Simulation summary

| Compound | Case | Theory | Remark | Vertical offset Δz from the highest non-H atom of the pre-adsorption surface [angstrom] |
|---|---|---|---|---|
| HfO₂(001) (monoclinic, aminated, 3.8 bridging NH₂ + 3.8 bridging OH per nm²) | F atom (in F2N; bonded to N; F-N 1.44 Å) of reacted NF3 (split into F2N (on N) and F (on Hf)), surface coverage 0.95 nm⁻² | r²SCAN+rVV10 | the surface is metastable, as it has a lower form; other products may be lower | 3.3 |
| distorted cubic TaN(100) without adsorbates | N atom (bonded to 2 C and Hf, and to Ta of the surface; N-C 1.47 to 1.49 Å, N-Hf 2.28 Å, N-surface Ta 2.32 Å; one of 2 alike) of intact adsorbed Hf(NEtMe)4, surface coverage 0.65 nm⁻² | r²SCAN+rVV10 | the thin slab distorts; the surface is metastable, as it has a lower form | 1.8 |